Calculated properties

Task: estimate the HSE06 on r2SCAN+rVV10 geometries result for wurtzite GaN, 180° domain wall, (314̄0) wall plane (an IDB* with a kink every 3½ cells, whose step moves those kinks, at +1% biaxial strain across the polar axis) (remark: not checked against measurements; small changes of the gap are unreliable).
Answer: theoretical bandgap energy (of a single domain, on the supercell's k-mesh) 3.10 eV, theoretical bandgap energy (with the walls, on the supercell's k-mesh) 3.08 eV, VBM position relative to the single-domain VBM 0.05 eV and CBM shift with respect to the single domain 0.02 eV